DFT results

| crystal | space group | system | method | remark | result |
|---|---|---|---|---|---|
| rhombohedral PtNiTe2 | No. 160 | (11-20)-oriented surface, d_slab = 7.8 Å | DFT (PBE) | - | work function 4.68 eV |
| MgCdZn2S4 | R3m | In substituting for Zn (site 1 of 2), 1 in 8 | PBE+D3(BJ) | doubtful: it includes the strain energy of another functional's geometry | substitution energy 1.44 eV |